Calculated properties

| crystal | case | method | remark | result |
|---|---|---|---|---|
| the aqueous cleavage of the Si-N bond of Si(NHSiH3)2(NH2)-NH2 (a cluster model of silicon nitride) by water | 3 further explicit waters, in pure water, associative path | r²SCAN-D4/SMD//B3LYP-D4 | this method missed its lab check; the change with temperature is unreliable; ωB97M-V's Si-N barriers are far below those from measured etch rates | base-10 logarithm of the per-bond Eyring rate (s⁻¹) in neat water at 80 °C 1.2; base-10 logarithm of the per-bond Eyring rate (s⁻¹) in neat water at 160 °C 1.8 |
| the aqueous cleavage of the Si-N bond of Si(NHSiH3)2F-NHSiH3 (a cluster model of silicon nitride) by NH2OH (by its O) | 3 further explicit waters, etchant at 1 mol/L, associative path | ωB97M-V/C-PCM//B3LYP-D4 | this method missed its lab check; the change with temperature is unreliable; ωB97M-V's Si-N barriers are far below those from measured etch rates | log10 of the per-bond transition state theory rate in s⁻¹ at 80 °C in 1 M etchant 0.0 |
| the aqueous cleavage of the Si-O bond of Si(OH)2F-OSiH3 (a cluster model of SiO2) by OH⁻ | 2 further explicit waters, etchant at 1 mol/L, associative path | r²SCAN-D4/SMD//B3LYP-D4 | this method missed its lab check; the change with temperature is unreliable | log10 of the per-bond transition state theory rate in s⁻¹ at 80 °C in 1 M etchant 4.8 |
| Si-O bond breaking by OH⁻(aq) in SiO$_{2}$ modeled as a SiF$_{3}$-OSi(OSiH$_{3}$)$_{3}$ cluster | 3 added explicit waters, c(etchant) = 1 mol/L, along the associative path | r²SCAN-D4/SMD//B3LYP-D4 | this method missed its lab check; the change with temperature is unreliable | log10 of the per-bond transition state theory rate in s⁻¹ at 80 °C in 1 M etchant 4.2 |
| Si-N cleavage reaction in the SiN_x wet etch by aqueous NH$_{3}$ (model cluster Si(OH)$_{3}$-NHSiH$_{3}$) | 3 added explicit waters, c(etchant) = 1 mol/L, along the associative path | PBE0-D3(BJ)/SMD//B3LYP-D4 | this method missed its lab check; the change with temperature is unreliable; ωB97M-V's Si-N barriers are far below those from measured etch rates | log10 of the per-bond transition state theory rate in s⁻¹ at 80 °C in 1 M etchant -2.1 |
| the aqueous cleavage of the Ge-H bond of GeH2(GeH3)-H (a cluster model of germanium) by HF2⁻ | 3 further explicit waters, etchant at 1 mol/L, direct path with no adduct | ωB97M-V/C-PCM//B3LYP-D4 | this method missed its lab check; the change with temperature is unreliable; ωB97M-V's barriers for Ge and SiGe are far above those from measured etch rates | log10 of the per-bond transition state theory rate in s⁻¹ at 80 °C in 1 M etchant -8.8 |
| aqueous cleavage of the Ti-N bond of Ti(NH2)3-NHTi(NH2)3 (a cluster model of a nitrogen-rich nitride of Ti) by OH⁻ | 3 extra explicit H2O, [etchant] = 1 M, hydrolysis pathway | ωB97M-V/C-PCM//B3LYP-D4 | this method missed its lab check; the change with temperature is unreliable; the metal has fewer neighbors than in many solids, so may react far more easily than its film; the metal may hold too few waters; ωB97M-V's barriers on metals are below measured ones; forms with a further bridge, which can be much lower, were left out | log10 of the per-bond transition state theory rate in s⁻¹ at 80 °C in 1 M etchant 7.8 |
| the aqueous cleavage of the Si-O bond of Si(NH2)2(OH)-OSiH3 (a cluster model of silicon oxynitride) by HF | 3 further explicit waters, etchant at 1 mol/L, associative path | ωB97M-V/C-PCM//B3LYP-D4 | this method missed its lab check; the change with temperature is unreliable; probably overstates the barrier, as another protonated group would leave first | log10 of the per-bond transition state theory rate in s⁻¹ at 80 °C in 1 M etchant 2.3 |